DFT results

Within r2SCAN+rVV10, tetrakis(dimethylamido)hafnium adsorbed on a full inhibitor layer of benzenethiol (bound by PhSH → C6H5S* + ½ H2; 5.4 per nm²) on pristine Cu(111) (1.48 nm² surface unit cell) is found to have a shortest distance from the molecule's N to an inhibitor's H of 2.51 Å, a height of the precursor's Hf relative to the undisturbed layer's topmost non-H atom of 4.1 Å and a Bader charge of the adsorbate of 0.02 e.